compound	space group	system	method	remark	result	expt.
PdPtSe4	P21/c	-	MACE-MPA-0 (machine-learned potential)	-	ΔHf -0.3 eV per atom	-
K2NiF4-type Ca2SiO4	I4/mmm	Pd substituting for Ca, 25% Pd	TPSSh	-	calculated largest spacing between adjacent energy levels near the Fermi level 2.596 eV; calculated E_gap (HOMO-LUMO) 2.596 eV	-
I3InMn	C2/m	-	HSE12	not the ground state	largest single-site spin moment (m_max) 4.589 Bohr magnetons	-
CuIn2PSe2	I-4m2	(1 0 0) facet, 10.3 Å film	SevenNet-0 (machine-learned potential)	-	surface energy per unit area 0.4 J/m²	-
Pb4S2SeTe	C2	neutral S_Se, 32-atom cell, from the pure elements	AM05	doubtful: it includes the strain energy of another functional's geometry	E_form 0.1 eV	-
BaB6	Pm-3m	(311) surface, 6.4 Å film	DFT-r2SCAN	-	work function Φ 3.3 eV	BaB6 (Pm-3m): work function = 3.45 eV (Richardson work function, thermionic emission)
Hf2Ir2La	I4/mmm	(1 0 0) facet, 4.5 Å film	DFT-PBEsol	-	average DOS within approximately ±0.2 eV of the Fermi level 1.054 states/eV per atom	-
Pt3Si3Ti2Zr	P3m1	-	DFT-r2SCAN	-	mean atomic volume 18 Å3/atom	-
AgAl4Au2Pt	P2_1	-	DFT-r2SCAN	-	ρ 9.940 g/cc; mean NN distance 2.544 Å; conventional unit cell angle β 90.01 °; Ag–neighbour distance averaged over the 11 closest atoms 2.831 Å; Pt–neighbour distance averaged over the 11 closest atoms 2.820 Å	-
Fe8Zn	I4/mmm	(1 1 0) facet, 11.9 Å film	PET-OMat-S (machine-learned potential)	-	surface energy per unit area 2.5 J/m²	-
Bi4Ta2O11	P-1	Zn substituting for Bi (site 3 of 4), 1 in 8	GW (G0W0@r²SCAN)	-	calculated largest spacing between adjacent energy levels near the Fermi level 2.369 eV; calculated E_gap (HOMO-LUMO) 1.079 eV	-
MoRu2	P6_3/mmc	(0001) facet, 19.6 Å film	rMS-RPBEl	-	work function Φ 4.4 eV	-